formula; symmetry; system; theory; E(0/-) - E_VBM [eV]; E_CBM - E(0/-) [eV]
BiAgCa; P6₃mc; silver-on-calcium antisite defect; HSE06; 0.00; 0.13
InPS₄; I4̄; sulfur-on-indium antisite defect; HSE06; 1.06; 2.43